When Zr2TiNbO [P4/mmm] is calculated with DFT (r2SCAN), the average Bader volume of Zr is 17.0 Å3, the average Bader volume of Ti is 13.8 Å3, the average Bader volume of Nb is 26.2 Å3 and the average Bader volume of O is 10.0 Å3. When S1 Si1 Te1 [P2₁/c, monoclinic] is calculated with r2SCAN+rVV10, the average Bader volume of Si is 10.8 Å3, the average Bader volume of Te is 43.4 Å3 and the average Bader volume of S is 33.1 Å3. We ran DFT (r2SCAN) on C4 Fe1 Y3 [Immm, orthorhombic] and found that its average Bader volume of Y is 14.1 Å3, its average Bader volume of Fe is 13.9 Å3 and its average Bader volume of C is 13.5 Å3. When Au1 S2 Ti1 [P6₃/mmc, hexagonal] is calculated with DFT (r2SCAN), the average Bader volume of Au is 24.2 Å3, the average Bader volume of Ti is 9.7 Å3 and the average Bader volume of S is 21.2 Å3. We ran r2SCAN+U on Bi1 Mn1 O6 Sb1 Sr1 [Pc, monoclinic] and found that its average Bader volume of Sr is 16.1 Å3, its average Bader volume of Bi is 17.9 Å3, its average Bader volume of Mn is 9.9 Å3, its average Bader volume of Sb is 9.0 Å3 and its average Bader volume of O is 13.5 Å3. When Bi2 Cs2 Tl1 [C2/c, monoclinic] is calculated with r2SCAN+rVV10, the average Bader volume of Cs is 42.4 Å3, the average Bader volume of Tl is 38.1 Å3 and the average Bader volume of Bi is 49.1 Å3. When Y3Se4 [I4/mmm] is calculated with r2SCAN+rVV10, the average Bader volume of Y is 15.4 Å3 and the average Bader volume of Se is 34.6 Å3. We ran DFT (r2SCAN) on ScZrPdAu [F-43m] and found that its average Bader volume of Sc is 10.9 Å3, its average Bader volume of Zr is 14.6 Å3, its average Bader volume of Pd is 23.9 Å3 and its average Bader volume of Au is 26.5 Å3. When La2 Mn1 O6 [C2/c, monoclinic] is calculated with r2SCAN+U, the average Bader volume of La is 18.5 Å3, the average Bader volume of Mn is 7.1 Å3 and the average Bader volume of O is 14.0 Å3. We ran r2SCAN+U+rVV10 on Fe1 O6 Pb1 Te2 [C2/c, monoclinic] and found that its average Bader volume of Pb is 21.3 Å3, its average Bader volume of Fe is 14.4 Å3, its average Bader volume of Te is 21.4 Å3 and its average Bader volume of O is 15.2 Å3. When La2 Ni9 Si1 [Cmmm, orthorhombic] is calculated with DFT (r2SCAN), the average Bader volume of La is 19.0 Å3, the average Bader volume of Ni is 12.9 Å3 and the average Bader volume of Si is 14.1 Å3. We ran DFT (r2SCAN) on Bi1 Co1 Sn4 [C2/c, monoclinic] and found that its average Bader volume of Co is 13.8 Å3, its average Bader volume of Sn is 27.5 Å3 and its average Bader volume of Bi is 33.1 Å3. We ran DFT (r2SCAN) on Ga3 Sr2 Zn1 [Cm, monoclinic] and found that its average Bader volume of Sr is 19.8 Å3, its average Bader volume of Zn is 22.7 Å3 and its average Bader volume of Ga is 26.0 Å3. When C₁₃H₁₄MnNO₃ [C2, monoclinic] is calculated with r2SCAN+rVV10, the average Bader volume of N is 10.7 Å3, the average Bader volume of H is 6.1 Å3, the average Bader volume of Mn is 8.8 Å3, the average Bader volume of C is 9.4 Å3 and the average Bader volume of O is 18.9 Å3. When C2 In1 V4 Zn1 [P6̄m2, hexagonal] is calculated with DFT (r2SCAN), the average Bader volume of V is 9.9 Å3, the average Bader volume of Zn is 17.8 Å3, the average Bader volume of In is 21.1 Å3 and the average Bader volume of C is 10.9 Å3. We ran DFT (r2SCAN) on B1 La1 Ni2 [P6₂22, hexagonal] and found that its average Bader volume of La is 19.3 Å3, its average Bader volume of Ni is 13.6 Å3 and its average Bader volume of B is 11.0 Å3. We ran DFT (r2SCAN) on Sc4Rh7Ge6 [Im-3m] and found that its average Bader volume of Sc is 10.4 Å3, its average Bader volume of Rh is 18.1 Å3 and its average Bader volume of Ge is 16.6 Å3. When Cs2 H2 Se1 Te1 [Pm, monoclinic] is calculated with r2SCAN+rVV10, the average Bader volume of Cs is 42.0 Å3, the average Bader volume of H is 10.5 Å3, the average Bader volume of Te is 54.6 Å3 and the average Bader volume of Se is 48.2 Å3. When Ac1 Rb1 S1 Se1 [R3m, rhombohedral] is calculated with r2SCAN+rVV10, the average Bader volume of Rb is 29.5 Å3, the average Bader volume of Ac is 25.5 Å3, the average Bader volume of Se is 42.0 Å3 and the average Bader volume of S is 39.1 Å3. We ran DFT (r2SCAN) on TaPd2Zn [P4/mmm] and found that its average Bader volume of Ta is 14.4 Å3, its average Bader volume of Pd is 17.0 Å3 and its average Bader volume of Zn is 11.4 Å3. We ran r2SCAN+rVV10 on Br1 F2 Rb3 [Immm, orthorhombic] and found that its average Bader volume of Rb is 27.5 Å3, its average Bader volume of Br is 46.6 Å3 and its average Bader volume of F is 19.1 Å3. We ran r2SCAN+rVV10 on Cs3Ag2Br6 [I4/mmm] and found that its average Bader volume of Cs is 38.6 Å3, its average Bader volume of Ag is 20.5 Å3 and its average Bader volume of Br is 38.3 Å3. When Sr4BiSbO [I4mm] is calculated with r2SCAN+rVV10, the average Bader volume of Sr is 20.6 Å3, the average Bader volume of Bi is 59.8 Å3, the average Bader volume of Sb is 56.1 Å3 and the average Bader volume of O is 17.5 Å3. We ran DFT (r2SCAN) on Co1 Ge1 [C2/m, monoclinic] and found that its average Bader volume of Co is 11.3 Å3 and its average Bader volume of Ge is 13.1 Å3. When Rb2UGeTe4 [P2/m] is calculated with r2SCAN+rVV10, the average Bader volume of Rb is 30.0 Å3, the average Bader volume of U is 23.2 Å3, the average Bader volume of Ge is 21.2 Å3 and the average Bader volume of Te is 46.8 Å3. When Br9 K3 Li1 Mn2 [P3̄m1, trigonal] is calculated with r2SCAN+U+rVV10, the average Bader volume of K is 23.5 Å3, the average Bader volume of Li is 3.7 Å3, the average Bader volume of Mn is 11.1 Å3 and the average Bader volume of Br is 36.9 Å3. We ran DFT (r2SCAN) on ZrTi2Fe3 [P4/mmm] and found that its average Bader volume of Zr is 14.4 Å3, its average Bader volume of Ti is 10.5 Å3 and its average Bader volume of Fe is 17.5 Å3. When P2 Pb1 Rb4 Se8 [Ibam, orthorhombic] is calculated with r2SCAN+rVV10, the average Bader volume of Rb is 28.7 Å3, the average Bader volume of Pb is 25.9 Å3, the average Bader volume of P is 14.6 Å3 and the average Bader volume of Se is 36.3 Å3. We ran DFT (r2SCAN) on Ba2 Mg12 Sn7 [P3̄, trigonal] and found that its average Bader volume of Ba is 29.7 Å3, its average Bader volume of Mg is 8.5 Å3 and its average Bader volume of Sn is 56.4 Å3. We ran DFT (r2SCAN) on B1 Bi1 Zr3 [Cmcm, orthorhombic] and found that its average Bader volume of Zr is 16.9 Å3, its average Bader volume of B is 18.1 Å3 and its average Bader volume of Bi is 32.6 Å3. We ran DFT (r2SCAN) on Rh5 Ta4 [I4/mmm, tetragonal] and found that its average Bader volume of Ta is 14.4 Å3 and its average Bader volume of Rh is 16.3 Å3. We ran r2SCAN+rVV10 on Ga1 H8 Li1 N4 [P2₁, monoclinic] and found that its average Bader volume of Li is 3.2 Å3, its average Bader volume of Ga is 10.4 Å3, its average Bader volume of N is 17.9 Å3 and its average Bader volume of H is 4.2 Å3.